{"compound": "amorphous multicomponent oxide with In, Ga and Zn cations in a mole ratio of 1:2:1", "system": "O atom (bonded to 3 Ga; 3.52 Å from the defect) at an O vacancy holding one H (charge +1; as H on metal; the missing O was bonded to 1 In, 2 Ga and 1 Zn; nearest metals Ga at 1.8 Å, Ga at 2.1 Å, In at 2.2 Å, Zn at 2.4 Å and Zn at 3.6 Å)", "method": "HSE06 on r2SCAN geometries", "remark": "such values missed their lab check; a learned potential made the glass", "NQCC C_Q for ¹⁷O [MHz]": 5.90}